DFT results

tetragonal Ga<sub>4</sub>Rh (space group P-42<sub>1</sub>c), (001) surface, film 9.7 angstroms in thickness
functional: PBEsol
remark: doubtful
density of states N(E) averaged over approximately E<sub>F</sub> ± 0.2 eV: 0.281 states/eV per atom

rhombohedral AlAu<sub>6</sub>MgBa<sub>2</sub> (space group R-3m)
functional: LDA
density of states N(E) averaged over approximately E<sub>F</sub> ± 0.2 eV: 0.418 states/eV per atom

monoclinic Ag<sub>2</sub>Au<sub>5</sub> (space group C2/c), (001) surface, film 3.7 angstroms in thickness
functional: HSE06
density of states N(E) averaged over approximately E<sub>F</sub> ± 0.2 eV: 0.319 states/eV per atom

monoclinic VHf<sub>2</sub>Te<sub>6</sub> (space group C2/m), two-dimensional structure, 2-layer stack
functional: PBEsol
remark: doubtful
density of states N(E) averaged over approximately E<sub>F</sub> ± 0.2 eV: 0.567 states/eV per atom

Au<sub>2</sub>Ca<sub>4</sub>Sr, thin (001)-oriented layer, approximately 8 Å thick, indexed in the ordered unit cell, with Y on the outermost Ca sites
functional: r2SCAN
density of states N(E) averaged over approximately E<sub>F</sub> ± 0.2 eV: 1.127 states/eV per atom

tetragonal Zn<sub>3</sub>AuCa (space group I4mm), (100) surface, film 6.1 angstroms in thickness
functional: r2SCAN
remark: doubtful
density of states N(E) averaged over approximately E<sub>F</sub> ± 0.2 eV: 0.429 states/eV per atom

Au2SnSb (space group R3m), (11-20) surface, 4.1 Å film
functional: vdW-DF-cx
density of states N(E) averaged over approximately E<sub>F</sub> ± 0.2 eV: 0.469 states/eV per atom

orthorhombic GaZn<sub>2</sub>Hf<sub>2</sub> (space group Cmmm), (110) surface, film 8.0 angstroms in thickness
functional: optB88-vdW
density of states N(E) averaged over approximately E<sub>F</sub> ± 0.2 eV: 0.850 states/eV per atom